Calculated properties

When the reaction CoCp2(g) + 2 SiH4(g) → CoSi2(s) + 2 CpH(g) + 3 H2(g) is calculated with ωB97M-V with measured sublimation enthalpies and rev-vdW-DF2's formation energy of the solid (remark: this method missed its lab check), the Δ_rH(298 K) is -2.50 eV.